crystal; space group; case; method; calculated smallest direct gap [eV]; expt.
ordered GaP₀.₅As₀.₅; P2₁/m; (010) facet, thickness t = 13.7 Å; HSE12; 1.605; GaP0.5As0.5 (alloy, F-43m): smallest direct gap 2.04 eV (polycrystal, 1e+17 carriers per cm³, 300 K, electroreflectance)
Tl₂GeF₆; Fm3̄m; (110) facet, thickness t = 6.0 Å; HSE; 6.146; -
yttrium gold oxide (YAuO); P4/nmm; (100) facet, thickness t = 5.7 Å; HSE; 0.885; -
Ag₃BrI₂; Imm2; -; HSEsol; 2.282; -
Zn₂OS; I4̄2d; (110) facet, thickness t = 7.0 Å; HSE12; 3.383; -
HgCd₂SSe₂; P3m1; (112̄0) facet, thickness t = 4.3 Å; HSE; 2.506; -
InAlPSb; P3m1; (11-20) surface, 6.4 Å film; LAK; 1.450; -
ordered Hg₀.₅Zn₀.₅Se; -; film, in (100) orientation,, ~11 Å thick ({10-10} of the parent hexagonal lattice), outermost Se replaced by S; HSE; 1.861; -